{"compound": "α-cristobalite SiO2(101) with 4.9 single silanols per nm²", "system": "reaction O-SiH3* + tBuOH → O-SiH2(OtBu)* + H2 (co-reactant's ligand exchange; following O-H* + SiH3(NiPr2) → O-SiH3* + HNiPr2; the grafted Si is bonded to one O of the surface), 1.63 nm² cell", "method": "HSE06-D3(BJ)//r2SCAN+rVV10 with a ωB97M-V cluster correction", "remark": "r2SCAN+rVV10 missed its lab check on barriers; a higher saddle may lie on the way", "energy barrier relative to the adsorbed reactants [eV]": 1.79, "TS energy relative to isolated reactants [eV]": 0.84, "reverse barrier height measured from the adsorbed product state [eV]": 2.23}